Calculations on an aluminum–nitrogen defect pair (Al$_{Ga}$–N$_{O}$) in IGZO (space group P2/m, monoclinic) (ordered-cation model, ground-state structure for each q) with DD-r2SCAN (remark: the pair may not be bound; its two charges lie on unlike sites or axes; not checked against measurements) yield a (0/2+) defect level above the top of the valence band of 1.48 eV, a dε(+2/0)/dP, referenced to the VBM of -32 meV/GPa and a d[E$_{C}$ − ε(+2/0)]/dP of 55 meV/GPa.